Formula  Symmetry  Method  Result
Cu5Ga intermetallic  P-62m, hexagonal  r2SCAN meta-GGA  states at the Fermi level per eV per atom of its element (Cu 3d) 0.090; states at the Fermi level per eV per atom of its element (Ga 4s) 0.078; states at the Fermi level per eV per atom of its element (Ga 4p) 0.41
TiPd6Al2  C2/m  r2SCAN meta-GGA  interband ε2 (3 eV) 13; interband ε2 (5 eV) 6.5